Zr3AlC in #63 by r²SCAN => a-axis resistivity at 300 K 21 micro-ohm cm, electrical resistivity along the b axis at 300 K 93 micro-ohm cm, c-axis resistivity at 300 K 52 micro-ohm cm